Task: estimate the HSE06+SOC result for trigonal PtRb₂C₂ (P3̄m1).
Answer: undoped Seebeck coefficient at 900 K in the density-of-states scattering model -482 μV K⁻¹

Task: estimate the HSE06+SOC result for Rb3As (P63/mmc).
Answer: undoped Seebeck coefficient at 300 K in the density-of-states scattering model -570 μV K⁻¹, undoped Seebeck coefficient at 600 K in the density-of-states scattering model -243 μV K⁻¹ and undoped Seebeck coefficient at 900 K in the density-of-states scattering model -153 μV K⁻¹

Q: What does r²SCAN+SOC give for monoclinic In₃Sc₂YSe₆ (C2/m) (remark: The undoped crystal's own electrons and holes change the coefficient by 10 μV/K or more up to 10¹⁸ per cm³ at 600 K and up to 10¹⁹ at 900 K, and the second set's often at heavier doping and lower temperature too. Those values hang on the gap, and on giving electrons and holes the same relaxation time. r2SCAN usually makes a gap too narrow)?
A: The undoped Seebeck coefficient at 300 K in the density-of-states scattering model is 748 μV K⁻¹, the undoped Seebeck coefficient at 600 K in the density-of-states scattering model is 369 μV K⁻¹ and the undoped Seebeck coefficient at 900 K in the density-of-states scattering model is 245 μV K⁻¹.

Task: estimate the HSE06+SOC result for tetragonal copper zinc tin sulphide (P4̄2c).
Answer: undoped Seebeck coefficient at 900 K in the density-of-states scattering model -702 μV K⁻¹

Q: What does r²SCAN+SOC give for orthorhombic MgBaAs₂ (Fmm2) (remark: The undoped crystal's own electrons and holes change the coefficient by 10 μV/K or more up to 10²⁰ per cm³ at 300 K, up to 10²¹ at 600 K and up to 10²¹ at 900 K, and the second set's often at heavier doping and lower temperature too. Those values, of which some even have their sign reversed, hang on the gap, and on giving electrons and holes the same relaxation time. r2SCAN usually makes a gap too narrow. HSE06 gives these bands a gap of 0.12 eV)?
A: The undoped Seebeck coefficient at 300 K in the density-of-states scattering model is -75 μV K⁻¹, the undoped Seebeck coefficient at 600 K in the density-of-states scattering model is -47 μV K⁻¹ and the undoped Seebeck coefficient at 900 K in the density-of-states scattering model is -40 μV K⁻¹.

Q: What does r²SCAN+SOC give for monoclinic HgAg₂GeTe₂S₂ (C2) (remark: The undoped crystal's own electrons and holes change the coefficient by 10 μV/K or more up to 10¹⁹ per cm³ at 600 K and up to 10²⁰ at 900 K, and the second set's often at heavier doping and lower temperature too. Those values, of which some even have their sign reversed, hang on the gap, and on giving electrons and holes the same relaxation time. r2SCAN usually makes a gap too narrow. HSE06 gives these bands a gap of 0.75 eV)?
A: The undoped Seebeck coefficient at 300 K in the density-of-states scattering model is -548 μV K⁻¹, the undoped Seebeck coefficient at 600 K in the density-of-states scattering model is -274 μV K⁻¹ and the undoped Seebeck coefficient at 900 K in the density-of-states scattering model is -176 μV K⁻¹.

Q: What does r²SCAN+SOC give for triclinic MoTe₄Br (P1̄) (remark: The undoped crystal's own electrons and holes change the coefficient by 10 μV/K or more up to 10¹⁹ per cm³ at 900 K, and the second set's often at heavier doping and lower temperature too. Those values, of which some even have their sign reversed, hang on the gap, and on giving electrons and holes the same relaxation time. r2SCAN usually makes a gap too narrow. HSE06 gives these bands a gap of 1.29 eV)?
A: The undoped Seebeck coefficient at 600 K in the density-of-states scattering model is -599 μV K⁻¹ and the undoped Seebeck coefficient at 900 K in the density-of-states scattering model is -392 μV K⁻¹.

Q: What does r²SCAN+SOC give for AgGa2AsSe2 (I-4m2) (remark: The undoped crystal's own electrons and holes change the coefficient by 10 μV/K or more up to 10¹⁹ per cm³ at 600 K and up to 10¹⁹ at 900 K, and the second set's often at heavier doping and lower temperature too. Those values, of which some even have their sign reversed, hang on the gap, and on giving electrons and holes the same relaxation time. r2SCAN usually makes a gap too narrow. HSE06 gives these bands a gap of 0.84 eV)?
A: The undoped Seebeck coefficient at 300 K in the density-of-states scattering model is -563 μV K⁻¹, the undoped Seebeck coefficient at 600 K in the density-of-states scattering model is -267 μV K⁻¹ and the undoped Seebeck coefficient at 900 K in the density-of-states scattering model is -169 μV K⁻¹.

Q: What does r²SCAN+SOC give for Ge4Se3S (Pmn21) (remark: The undoped crystal's own electrons and holes change the coefficient by 10 μV/K or more up to 10¹⁸ per cm³ at 900 K, and the second set's often at heavier doping and lower temperature too. Those values hang on the gap, and on giving electrons and holes the same relaxation time. r2SCAN usually makes a gap too narrow. HSE06 gives these bands a gap of 1.11 eV)?
A: The undoped Seebeck coefficient at 600 K in the density-of-states scattering model is -57 μV K⁻¹ and the undoped Seebeck coefficient at 900 K in the density-of-states scattering model is 9 μV K⁻¹.

Q: What does r²SCAN+SOC give for TlSe-type thallium indium selenide (remark: The undoped crystal's own electrons and holes change the coefficient by 10 μV/K or more up to 10¹⁸ per cm³ at 900 K, and the second set's often at heavier doping and lower temperature too. Those values hang on the gap, and on giving electrons and holes the same relaxation time. r2SCAN usually makes a gap too narrow. HSE06 gives these bands a gap of 0.89 eV)?
A: The undoped Seebeck coefficient at 600 K in the density-of-states scattering model is -106 μV K⁻¹ and the undoped Seebeck coefficient at 900 K in the density-of-states scattering model is -81 μV K⁻¹.

Task: estimate the HSE06+SOC result for orthorhombic CuYSrSe₂S (Cmcm).
Answer: undoped Seebeck coefficient at 900 K in the density-of-states scattering model -851 μV K⁻¹

Q: What does r²SCAN+SOC give for orthorhombic Zn₅Rh₈B₄ (Cmmm) (remark: The undoped crystal's own electrons and holes change the coefficient by 10 μV/K or more up to 10²¹ per cm³ at 300 K, up to 10²¹ at 600 K and up to 10²¹ at 900 K, and the second set's often at heavier doping and lower temperature too. Those values hang on the overlap, and on giving electrons and holes the same relaxation time. r2SCAN can close a real gap)?
A: The undoped Seebeck coefficient at 300 K in the density-of-states scattering model is 2 μV K⁻¹, the undoped Seebeck coefficient at 600 K in the density-of-states scattering model is 6 μV K⁻¹ and the undoped Seebeck coefficient at 900 K in the density-of-states scattering model is 5 μV K⁻¹.